When a (0001) slab of AuCo₂Sc₄ (thickness: approx. 14 Å, indexing: ordered cell, substitution: Ti for outermost Sc) is calculated with GGA-PBEsol (remark: doubtful), the net magnetic moment μ is 0.06 μB/atom.

We ran GGA-PBEsol on cubic RhNbSb (110) [#216] (film thickness 6.5 Å) and found that its net magnetic moment μ is 0.00 μB/atom.